r2SCAN+D3(BJ) predicts that Nb2MoWSe8 in Pm ((001) biaxial strain, ε = +2%) (remark: doubtful: the cells may differ in a second way, such as a distortion that only some of them made, so their differences needn't come from the stated change) has a N(E) within ~0.4 eV of EF of 0.403 states/eV per atom.
BEEF-vdW gives Sc3RhCo2 in I4/mmm (under an applied pressure of 4.5 GPa) a N(E) within ~0.4 eV of EF of 0.473 states/eV per atom, a spin polarization near the Fermi level of 10.78 % and a highest spin moment of any atom of 0.555 μB.